Computed values

SrYNiCoO5 [P4mm]; DFT (r2SCAN); total magnetic moment per atom 0.00 μB/atom
Ti4H5 [P-42m]; DFT (r2SCAN); total magnetic moment per atom 0.00 μB/atom
CeNi2B2C [I4/mmm]; DFT (r2SCAN); total magnetic moment per atom 0.09 μB/atom
Y6NiAl2 [Immm, #71]; DFT-PBE; total magnetic moment per atom 0.00 μB/atom
Ag3TaTe4 [P-43m, #215]; r2SCAN+rVV10; total magnetic moment per atom 0.00 μB/atom
NiF3 [R-3]; r2SCAN+rVV10; total magnetic moment per atom 0.25 μB/atom
half-Heusler HfIrSb [F-43m, #216]; rev-vdW-DF2; total magnetic moment per atom 0.00 μB/atom
NaAgBi2Te4 [P2/m]; r2SCAN+rVV10; total magnetic moment per atom 0.00 μB/atom
SmBi3O4Cl4 [Pmm2]; vdW-DF3-opt2 (remark: 4f moments left out); total magnetic moment per atom 0.00 μB/atom
Cs2CdVF6 [Fm-3m, #225]; r2SCAN+U (remark: the magnetic order is undecided); total magnetic moment per atom 0.30 μB/atom
LaYAl2 [P2_1/m, #11]; DFT (r2SCAN); total magnetic moment per atom 0.14 μB/atom
RbBe2F5 [P321, #150]; hybrid DFT (HSE06); total magnetic moment per atom 0.00 μB/atom